Q: What does HSE06 on r²SCAN geometries give for the Hf PKA in hafnium dioxide (HfO2) (baddeleyite, monoclinic angle β = 99°, a < b < c, 7 O nearest neighbours, 192-atom box at 0 K, PKA kicked along [-1 -0.09 0.02], 47° off the direction to a bonded neighbour, path passing 0.8 Å from the O atom 3.5 Å in front, single trajectory with a 51.4 eV PKA) (remark: not checked against measurements)?
A: The maximum potential energy along the trajectory relative to the perfect crystal is 34.20 eV.

Task: estimate the PBEsol result for Hf0.5Zr0.5O2, polar orthorhombic Pca21 structure, O sublattice 3.12% vacant with no charge compensation (Hf16Zr16O62 SQS (one configuration), (111) film strained biaxially by +2%, collective polarization reversal, anions crossing the cation planes, Pbcm-mediated) (remark: not checked against measurements).
Answer: barrier height for polarization switching 150.2 meV per formula unit, ΔE(reversed − initial), same dopant site occupancy -2.3 meV per formula unit and ferroelectric polarization P_s along c, half of the total reversal 2P_s 68.4 μC cm⁻²

Task: estimate the HSE06 result for Ga(As)–As(Ga) in zinc-blende gallium(III) arsenide in F-43m, cubic (charge +1, spin 1/2, about Cs symmetry, nucleus: Ga with 3 Ga at 2.39 to 2.49 Å and 1 As at 2.52 Å, part of the defect and with the most spin) (remark: probably depends on the cell's size; sensitive to the k-mesh; the isotropic part lacks core polarization).
Answer: gallium-69 hyperfine parameter along the principal axis of weakest coupling 62.8 MHz, ⁶⁹Ga A-tensor eigenvalue of intermediate magnitude -174 MHz and ⁶⁹Ga principal hyperfine coupling constant (largest in magnitude) -176 MHz

Q: What does PBEsol on HSE06 geometries give for Fe(Y) in cubic yttrium(III) oxide (charge -2, spin 3/2, on the Y site with 6 O at a mean 2.28 Å, about C1 symmetry, nucleus: O with 4 Y at 2.22 to 2.29 Å, 3.72 Å from the atom with the most spin) (remark: the sign means little, as η is near 1)?
A: The ¹⁷O nuclear quadrupole coupling e²Qq/h is 0.88 MHz.

Task: estimate the ωB97M-V//ωB97X-D3(BJ) result for the gas-phase dissociation MnEt(CO)4 → Mn(CO)4 + C2H5 (remark: not checked against measurements; a ground state's spin is unsure).
Answer: ΔE_diss(0 K) 2.68 eV

Task: estimate the r²SCAN+rVV10 result for the reaction Al(CH3)2* → AlCH3* + CH3* (decomposition of an adsorbed fragment; the group's CH3 moves to a surface Ga atom that is bonded to its site, and its Al atom bonds to a surface P atom that is two bonds from its site) at two bonded surface atoms (Ga-CH3 and P-Al(CH3)2) on otherwise clean GaP(110) (1.25 nm² cell) (remark: the surface rearranged as it relaxed; so low a frequency is only rough).
Answer: lower limit on ν_i of the TS imaginary mode 46 cm⁻¹

Task: estimate the binary-encounter-Bethe (BEB) theory on G0W0 levels//ωB97X-D3(BJ) result for gaseous RuEt(CO) (name: carbonyl(ethyl)ruthenium) (remark: not checked against measurements).
Answer: k_iz (Maxwellian, T_e = 2 eV) 1.3e-15 m³/s, k_iz (Maxwellian, T_e = 3 eV) 6.9e-15 m³/s, k_iz (Maxwellian, T_e = 5 eV) 3.3e-14 m³/s and k_iz (Maxwellian, T_e = 10 eV) 1.4e-13 m³/s

Task: estimate the HSE06 result for Au(Si) in 3C-carborundum in F-43m, cubic (3C polytype, charge +1, spin 1, about C1 symmetry, nucleus: C with 4 Si at 1.88 to 1.89 Å, 2.92 Å from the atom with the most spin, mean of 3 alike) (remark: the ground state is unsure).
Answer: ¹³C Fermi contact term a 7.04 MHz, b(¹³C) (where A∥ = a + 2b) 2.01 MHz, spin-up minus spin-down electron count in the atom's Voronoi cell 0.036 electrons, N_s↑ − N_s↓ in the atom's PAW sphere 0.003 electrons and integrated p spin density inside the atomic PAW sphere 0.021 electrons

Q: What does r2SCAN give for S(Si)–Pt(Si) in diamond cubic elemental silicon (charge -2, C1 symmetry, local vibrational mode: the 2nd highest of 2, mostly of atoms other than the defect's S) (remark: less sure, as it changed much in a smaller cell)?
A: The harmonic wavenumber ν̃ is 527 cm⁻¹ and the vibrational frequency in the harmonic approximation with the defect's sulfur-32 replaced by sulfur-34 is 526 cm⁻¹.

Task: estimate the r2SCAN result for a Ga atom (bonded to 4 O; to 5 O without the defect; 3.94 Å from the defect) at an O vacancy (charge 0; the missing O was bonded to 1 In and 2 Ga; nearest metals In at 1.4 Å, Ga at 1.5 Å, Ga at 2.5 Å, In at 3.4 Å and Ga at 3.6 Å) in amorphous indium gallium oxide with an atomic In:Ga ratio of 1:5 (remark: such values missed their lab check; a learned potential made the glass).
Answer: C_Q(⁷¹Ga) -12.7 MHz and quadrupolar asymmetry 0.55

Task: estimate the HISS result for V(O)–Sn(Ga) in β-gallia (mean bond lengths 1.84 Å to the 4 O neighbours of the Ga site and 1.91 Å to the 3 Ga neighbours of the O site, net magnetization 1 μB at charge +2 and 0 μB at charge +1, metastable configuration of charge +2) (remark: one charge is never the lowest (negative U); the pair isn't bound at some charges; such values missed their lab check).
Answer: relaxation energy in charge state +2, from the equilibrium geometry of charge state +1 1.09 eV, Huang-Rhys parameter for charge state +2, from the relaxed geometry of charge state +1 37, effective phonon energy at charge +2, +2/+1 configuration coordinate 23 meV, relaxation energy in charge state +1, from the equilibrium geometry of charge state +2 1.18 eV, Huang-Rhys parameter for charge state +1, from the relaxed geometry of charge state +2 38 and effective phonon energy at charge +1, +2/+1 configuration coordinate 26 meV

Q: What does ωB97M-V//ωB97X-D3(BJ) give for the bimolecular gas-phase exchange SnH3Cl + BH3 → SnH4 + BH2Cl?
A: The Eckart transmission coefficient for the highest-energy transition state at 100 °C is 1, the Eckart transmission coefficient for the highest-energy transition state at 200 °C is 1, the Eckart transmission coefficient for the highest-energy transition state at 300 °C is 1 and the Eckart transmission coefficient for the highest-energy transition state at 400 °C is 1.

Task: estimate the r²SCAN+rVV10 on r²SCAN geometries result for brittle cleavage on a (111) plane containing an interstitial hydrogen layer in iridium (Ir) in Fm-3m, cubic (2 H per primitive in-plane unit cell (planar density 31.27 × 10¹⁴ cm⁻²), electrically neutral cell, fracture plane between layers originally 2.22 Å apart) (remark: the guests by themselves already part the crystal).
Answer: relaxed ΔW_sep per H atom (bulk-to-surface E_seg, negative if embrittling) -1.19 eV and relaxed (W_sep − W_sep,pure)/W_sep,pure -100.8 %

Q: What does r²SCAN+rVV10 give for two GaSe-type InTe layers stacked antiparallel in the AbbA CbbC sequence (stacking sequence read from the bottom up, capital letters denote anions) (remark: not checked against measurements)?
A: The E − E(AbbA BaaB) is -0.56 meV per unit cell.

Task: estimate the r2SCAN result for layered hexagonal (held flat) ZnO with Li on 16.7% of the cation sites and Sc on 16.7% of the cation sites (stress-free, one quasi-random Zn32Li8Sc8O48 cell) (remark: not checked against measurements).
Answer: cell length a 3.463 angstrom and c-axis lattice parameter 4.408 angstrom

Task: estimate the PBE0-D3(BJ)/SMD//B3LYP-D4 result for Si-O scission by HO2⁻(aq) (no O-O scission in the anion, SiO2 modeled as the cluster Si(OH)F2-OSi(OH)3) (with 3 extra explicit water molecules and 1 M etchant, via an associative route) (remark: this method missed its lab check).
Answer: free energy of adduct intermediate IM3 with respect to the isolated reactants at 25 °C 10.5 kJ/mol and ΔG(separated reactants → product complex) at 25 °C -38.5 kJ/mol

Task: estimate the rev-vdW-DF2 result for CHC adsorbed on Rh(211) precovered with 19.7 O per nm² (1.07 nm² cell) (remark: the surface itself rearranges; the layer rearranges into a higher form than its reference, and a lower one may exist; an adsorbed state may be short-lived; may include a further rebuilding of the surface).
Answer: nearest-neighbour C_ads–Rh_surf distance 1.94 angstrom, C–C bond distance in the adsorbate 1.42 angstrom and intramolecular C–H bond length of the adsorbed species 1.10 angstrom

Task: estimate the TASK on r²SCAN geometries result for AlSb (space group F-43m) doped with 5.4×10²⁰ cm⁻³ Ge occupying 3.12% of the Sb sublattice (ordered neutral dopants, r2SCAN+rVV10 lattice parameters of the pristine host, spin-orbit coupling neglected) (remark: not checked against measurements).
Answer: energy separation of the L valley from the lowest conduction band minimum in the undoped crystal 0.373 eV, change with doping in the height of the L valley above the conduction band edge -0.007 eV, undoped-host Γ-valley offset E_Γ − E_c 0.956 eV and Δ(E_Γ − E_c) of the Γ conduction valley on doping -0.026 eV

Task: estimate the r²SCAN+rVV10//rev-vdW-DF2 result for the reaction Mo(CH2CHCH2)Cp(CO)2* + O* → Mo(CH2CHCH2)(CO)2* + cyclo[CH(O)CHCHCHCH]* on Mo(321) precovered with 10.8 O per nm² (1.67 nm² cell) (remark: the same calculation in rev-vdW-DF2 missed its lab check on clean surfaces' barriers; the barrier may be far too high, as the path may not begin at the reactant's lowest pose; the clean surface was searched harder than the layer; only an estimate, as no saddle converged; it binds differently on the clean surface; the clean surface's cell may differ in width; the clean surface's value is doubtful).
Answer: coverage-induced shift of the transition-state energy from its clean-surface value, both relative to the gas phase 6.49 eV

Task: estimate the r2SCAN result for an O atom (bonded to 2 In and 2 Zn; to 3 In and 1 Zn without the defect; 3.34 Å from the defect) at an O vacancy (charge 0; the missing O was bonded to 4 In; nearest metals In at 1.8 Å, In at 2.0 Å, In at 2.4 Å, In at 2.7 Å and In at 3.9 Å) in amorphous In-Ga-Zn oxide (In:Ga:Zn = 10:1:1) (remark: such values missed their lab check; a learned potential made the glass).
Answer: ¹⁷O quadrupole coupling constant (C_Q) -2.59 MHz and quadrupolar asymmetry 0.17

Task: estimate the harmonic transition-state theory on rev-vdW-DF2 result for surface decomposition of CH2CC* to CHCC* + H* on the Al termination of NiAl(100) (remark: this method missed its lab check on barriers).
Answer: log10 k_f(200 °C) in s⁻¹ -0.2, log10 k_f(300 °C) in s⁻¹ 2.3, log10 k_f(400 °C) in s⁻¹ 4.0 and log10 of the reverse rate constant in s⁻¹ at 300 °C, per site at unit coverages 0.4

Q: What does rev-vdW-DF2 give for HCN* on Al-terminated D0₂₃ (tI16) ZrAl3(110)?
A: The nearest-neighbour C_ads–Al_surf distance is 2.10 angstrom, the nearest-neighbour C_ads–Zr_surf distance is 2.37 angstrom, the nearest-neighbour N_ads–Al_surf distance is 1.92 angstrom, the nearest-neighbour N_ads–Zr_surf distance is 2.33 angstrom, the intramolecular C–H bond length of the adsorbed species is 1.11 angstrom and the intramolecular C–N bond length of the adsorbed species is 1.42 angstrom.

Task: estimate the r²SCAN+rVV10 result for AsH3 adsorbed on a free monolayer of WSe2 (coverage 0.66 per nm², intact).
Answer: surface preparation energy (distortion to the adsorption geometry) 0.00 eV, molecular deformation energy on adsorption 0.00 eV, interaction energy of the deformed adsorbate and surface -0.19 eV, nonlocal correlation contribution to the adsorption energy (dispersion) -0.13 eV, ΔZPVE upon adsorption 0.02 eV and top harmonic vibrational wavenumber of the adsorbate 2196 cm⁻¹

Q: What does PBEsol (partly with r²SCAN force constants) + T-matrix and Boltzmann transport give for Al(Zn) in sphalerite zinc(II) selenide (1×10²⁰ cm⁻³ of defects in the +1 charge state, neglecting phonon-carrier scattering) (remark: the same calculation in r2SCAN missed its lab check on dopants that give free carriers; the defect's scattering is probably a little low)?
A: The average rate of phonon scattering by defects at 0.5 THz is 0.012 ns⁻¹, the average rate of phonon scattering by defects at 1 THz is 0.23 ns⁻¹, the average rate of phonon scattering by defects at 1.5 THz is 3.0 ns⁻¹, the average rate of phonon scattering by defects at 2 THz is 26 ns⁻¹ and the average rate of phonon scattering by defects at 3 THz is 36 ns⁻¹.

Task: estimate the PBEsol result for Al3Ru2 in I4/mmm, tetragonal (Os2Al3 structure, sheared on the (001) plane in the [010] direction, all other stresses zero) (remark: not checked against measurements).
Answer: engineering shear strain at peak shear stress 22.8 %

Q: What does r2SCAN give for oxygen interstitial close to the amorphous Al2O3/amorphous InGaZn4O7 interface (site in a-Al2O3 at 5.1 Å from interface no. 1, coordinated by 3 Al in the 0 state and by 3 Al in the -2 state) (remark: one site in one model; shallow levels aren't counted; the defect moves or rebonds away from this site)?
A: The thermodynamically stable charge state with E_F at the valence band maximum of amorphous InGaZn4O7 is 0.00 e and the stable charge state with the Fermi level at the conduction band minimum of a-InGaZn4O7 is -2 e.

Task: estimate the LAK with a full core hole on r²SCAN geometries result for an O atom (of a hydroxyl; neighbours Zn at 2.09 Å (which has 4 O), In at 2.19 Å (6 O), In at 2.34 Å (6 O); H at 0.986 Å; 0.99 Å from the defect) at interstitial H (charge +1; as a hydroxyl; nearest metals Zn at 2.4 Å, Zn at 2.4 Å, Zn at 2.6 Å, In at 2.6 Å and In at 2.9 Å) in amorphous indium zinc oxide with an atomic In:Zn ratio of 1:3 (remark: such values missed their lab check; a learned potential made the glass).
Answer: oxygen K-edge absorption threshold shift ΔE relative to the same atom in the absence of the defect 1.91 eV and O K-edge absorption centroid shift relative to the same atom without the defect 1.21 eV

Task: estimate the G0W0@ωB97X-D3(BJ)//ωB97X-D3(BJ) result for gaseous Bi(OtBu) (name: (tert-butoxo)bismuth) (remark: not checked against measurements).
Answer: E_B of occupied level 1 (numbered from the HOMO, degenerate levels grouped) 7.6 eV, E_B of occupied level 2 (numbered from the HOMO, degenerate levels grouped) 8.0 eV, E_B of occupied level 3 (numbered from the HOMO, degenerate levels grouped) 9.7 eV, E_B of occupied level 4 (numbered from the HOMO, degenerate levels grouped) 9.9 eV, E_B of occupied level 5 (numbered from the HOMO, degenerate levels grouped) 10.2 eV and E_B of occupied level 6 (numbered from the HOMO, degenerate levels grouped) 12.3 eV

Q: What does r²SCAN on r²SCAN+rVV10 geometries give for the reaction Si-O + CH3OH → Si-OCH3 + H-O of one molecule with one Si-O bond in phosphorus-doped oxide (PSG) with 1 P per 8 Si (Si32P4O74 cell) (one typical bond, r = 1.61 Å, θ(Si–O–Si) = 132°, nearest neighbors of attacked Si: 4 O, of leaving O: 2 Si) (remark: the same calculation in r2SCAN+rVV10 missed its lab check on reaction energies; the glass is a bond-switching model)?
A: The energy of reaction from the separated gas molecule and glass, negative when energetically favored is 1.07 eV.

Q: What does r²SCAN+rVV10 on r²SCAN geometries give for amorphous SrTiO3 with one added Zn atom (q = 0, average of the lowest-energy sites of the cells) (remark: not checked against measurements; a learned potential made the glass)?
A: The insertion energy relative to bulk Zn is 1.51 eV and the solution energy relative to an isolated Zn atom is -0.18 eV.

Q: What does HSE06-D3(BJ)//r²SCAN+rVV10 give for a neutral As atom on Si's site in 4H-SiC(11-20):H surface (lateral cell size 1.07 nm²) (remark: its electronic state is in doubt; its k-points omit Γ, so the gap may be too wide)?
A: The theoretical gap of the thin slab with its surface states (with As in the fourth atomic layer) is 0.25 eV, the highest occupied level of the slab (with As in the fourth atomic layer, relative to vacuum) is -2.11 eV, the lowest unoccupied level of the slab (with As in the fourth atomic layer, relative to vacuum) is -1.86 eV, the theoretical gap of the thin slab with its surface states (with As in the fifth atomic layer) is 0.24 eV, the highest occupied level of the slab (with As in the fifth atomic layer, relative to vacuum) is -2.15 eV and the lowest unoccupied level of the slab (with As in the fifth atomic layer, relative to vacuum) is -1.90 eV.

Task: estimate the r²SCAN ΔSCF on r²SCAN+rVV10 geometries result for a Zr atom (in C9H24N3Zr; bonded to 3 N, and to 3 O of the surface) of the adsorbed product of the step O-H* + Zr(NEtMe)4 → O-Zr(NEtMe)3* + HNEtMe on hydroxylated α-Al2O3(0001) termination with 15.3 μ-OH/nm² (θ = 0.73 nm⁻²) (remark: not checked against measurements; the product may have lower forms; less sure for a transition metal in a compound).
Answer: core-level Zr 3d5/2 binding-energy shift (relative to Zr bonded to 4 N in gaseous Zr(NEtMe)4) -0.73 eV, initial-state part of the Zr 3d5/2 shift (relative to Zr bonded to 4 N in gaseous Zr(NEtMe)4) -0.12 eV and final-state (screening) part of the Zr 3d5/2 shift (relative to Zr bonded to 4 N in gaseous Zr(NEtMe)4) -0.61 eV